We ran MS2 on a (010) slab of monoclinic lithium tin bromide (LiSnBr3) (space group P2_1/m) (8.6 Å film) (remark: doubtful: it includes the strain energy of another functional's geometry) and found that its surface formation energy is 0.11 J/m².
We ran LDA on a (001) slab of orthorhombic lanthanum nickel germanide (LaNiGe2) (space group Pnma) (15.7 Å film) (remark: doubtful: it includes the strain energy of another functional's geometry) and found that its surface formation energy is 1.41 J/m².
We ran HSE06 on rhombohedral Ta-Mo compound Ta5Mo2 (0001) (space group R-3m) (6.5 Å film) (remark: doubtful: it includes the strain energy of another functional's geometry) and found that its surface formation energy is 3.72 J/m².
When a (100) slab of tetragonal hafnium tantalum germanide (HfTa2Ge2) (space group P4/mbm) (6.9 Å film) is calculated with PBEsol, the surface formation energy is 2.48 J/m².
We ran r2SCAN on hexagonal Hf-V-Sn compound HfV6Sn6 (10-11) (space group P6/mmm) (8.3 Å film) and found that its surface formation energy is 1.47 J/m².
We ran BEEF-vdW on orthorhombic Nb-Ru-Cu-Al compound NbRu4CuAl4 (010) (space group Amm2) (6.3 Å film) (remark: doubtful: it includes the strain energy of another functional's geometry) and found that its surface formation energy is 2.14 J/m².
When the (001) surface of Ti4VN4 (space group I4/m) (8.4 Å film) is calculated with PBEsol, the surface formation energy is 1.73 J/m².
When monoclinic Sc5GeS5 (010) (space group C2/m) (7.8 Å film) is calculated with PET-OMat-S (machine-learned potential), the surface formation energy is 0.55 J/m².
When the (100) surface of Zn2Cr3O8 (space group C2/m) (4.7 Å film) is calculated with PBEsol, the surface formation energy is 0.58 J/m².
When hexagonal U-Pt-Al compound UPtAl (10-10) (space group P-62m) (5.9 Å film) is calculated with PBEsol+SOC (remark: doubtful: the cells may be in different spin or electronic states, so their differences needn't come from the stated change), the surface formation energy is 1.95 J/m².
We ran EAM (force field) on tetragonal Co-Pt-Ni compound Co2PtNi2 (110) (space group I4/mmm) (5.5 Å film) and found that its surface formation energy is 2.23 J/m².
When hexagonal Ir-Ga compound IrGa2 (10-10) (space group P-62m) (6.1 Å film) is calculated with GAM (remark: doubtful: it includes the strain energy of another functional's geometry), the surface formation energy is 1.42 J/m².